* 2H-MoS2 (space group P63/mmc), interstitial W: DD-RSH-CAM (remark: a lower state may be missing; spin-orbit coupling matters here, and is left out; less sure for a partly filled d or f shell; a charge may not be stable; this method missed its lab check) E(-/2-) - E_VBM 1.32 eV, E_CBM - E(-/2-) 0.14 eV
* ferroelectric orthorhombic zirconium oxide, nitrogen replacing oxygen, at the 4a Wyckoff position with 3 Zr + 1 O neighbours, average distance 2.23 Å: DD-RSH-CAM (remark: a charge may not be stable; this method missed its lab check) E(0/-) - E_VBM 2.87 eV, E_CBM - E(0/-) 3.60 eV
* tetragonal rutile stannic oxide, silicon replacing oxygen: G0W0 from r2SCAN + r2SCAN relaxation energies (remark: an unsure finite-size correction; the host's gap may be too narrow; the carriers probably lie mostly on the host's atoms; not converged with the cell's size; not checked against measurements) E(6+/4+) - E_VBM 1.41 eV
* low quartz (silicon dioxide), arsenic replacing silicon paired with an oxygen vacancy, μ_tot(q = 0) = 1 μB, μ_tot(q = -1) = 0 μB: r2SCAN (remark: this method missed its lab check) E(0/-) - E_VBM 4.56 eV, E_CBM - E(0/-) 2.05 eV
* cubic Sc2O3 (space group Ia-3), Al on Sc's site, in its lowest form at each charge: HSE06 (remark: its two charges lie on unlike sites or axes; not checked against measurements) E(+/0) - E_VBM 0.49 eV, pressure coefficient of ε(+1/0) − E_V -14 meV/GPa, pressure derivative of the (+1/0) level depth below the conduction-band minimum 22 meV/GPa
* O on Se's site in free-standing monolayer GeSe (puckered): r2SCAN+rVV10 (remark: the carrier is lower when delocalised; an unsure charge correction; such values missed their lab check) E(2+/0) - E_VBM -0.81 eV, E_CBM - E(2+/0) 2.42 eV, position of the +2/0 defect transition level relative to E_vac -5.80 eV
* sphalerite zinc(II) selenide, tin replacing selenium: DD-RSH-CAM E(0/-) - E_VBM 2.15 eV, E_CBM - E(0/-) 0.93 eV, E(-/2-) - E_VBM 2.73 eV, E_CBM - E(-/2-) 0.35 eV
* tetragonal lead titanium oxide, cobalt interstitial: r2SCAN with HSE06 band edges + a hydrogenic model with r2SCAN's band mass (remark: a lower state may be missing; less sure for a partly filled d or f shell; the host's gap is unsure) E(+/0) - E_VBM 3.04 eV, E_CBM - E(+/0) 0.01 eV
* CdI2-type hafnium disulphide, arsenic interstitial: DD-RSH-CAM (remark: a lower state may be missing; the guest may have taken a host atom's site; not converged with the cell's size; this method missed its lab check) E(3+/+) - E_VBM 1.63 eV, E_CBM - E(3+/+) 0.41 eV
* α-aluminium oxide, aluminum–oxygen divacancy, ground-state structure at each charge state q: DD-r2SCAN (remark: not checked against measurements) E(+/0) - E_VBM 2.30 eV, pressure coefficient of ε(+1/0) − E_V -4 meV/GPa, pressure derivative of the (+1/0) level depth below the conduction-band minimum 55 meV/GPa
* boron nitride (space group F-43m), silicon replacing boron, ground-state structure at each charge state q: HSE06 (remark: not checked against measurements) E(+/-) - E_VBM 5.77 eV, pressure coefficient of ε(+1/-1) − E_V 11 meV/GPa, pressure derivative of the (+1/-1) level depth below the conduction-band minimum -8 meV/GPa
* Mo_i in a-C:H with 36 at.% H, averaged over cells with only the lowest-energy site of each counted: HSE06 on r2SCAN geometries (remark: not checked against measurements; the glass is a bond-switching model; an electronic state is unsure) E(+/0) - E_VBM 0.68 eV
* wurtzite GaN (space group P63mc), Si on N's site: HSE06 (remark: the host's gap may be too narrow; not checked against measurements) E(3+/+) - E_VBM 0.84 eV, E_CBM - E(3+/+) 2.37 eV, E(+/0) - E_VBM 1.21 eV, E_CBM - E(+/0) 2.01 eV, E(0/-) - E_VBM 1.73 eV, E_CBM - E(0/-) 1.48 eV [measured: GaN (P63mc): defect level below the conduction band = 28.8 meV (for Si, donor, photoluminescence excitation), defect level above the valence band = 0.19 eV (for Si, acceptor, N site), defect level above the valence band = 224 meV (for Si, acceptor on N site, low concentration); GaN (wurtzite, P63mc): defect level below the conduction band = 29 meV (for Si, donor, infrared spectroscopy)]
* ceria (cerium(IV) oxide), zinc replacing cerium: G0W0 from r2SCAN + r2SCAN relaxation energies (remark: r2SCAN misplaces the host's 4f levels; the host's gap may be too narrow; the carriers probably lie mostly on the host's atoms; not converged with the cell's size; not checked against measurements) E(+/0) - E_VBM 1.00 eV
* single W atom adsorbed on a suspended 2H-WSe2 monolayer: dielectric-dependent range-separated hybrid r2SCAN (remark: the same atoms are lower as another defect; such values missed their lab check) E(0/-) - E_VBM 1.84 eV, E_CBM - E(0/-) 0.73 eV, position of the 0/-1 defect transition level relative to E_vac -3.92 eV
* substitutional Cl on the Se site in freestanding 1T-PtSe2 monolayer: r2SCAN+rVV10 (remark: such values missed their lab check) E(+/0) - E_VBM 0.73 eV, E_CBM - E(+/0) 0.84 eV, position of the +1/0 defect transition level relative to E_vac -5.22 eV, E(0/-) - E_VBM 1.65 eV, E_CBM - E(0/-) -0.08 eV, position of the 0/-1 defect transition level relative to E_vac -4.30 eV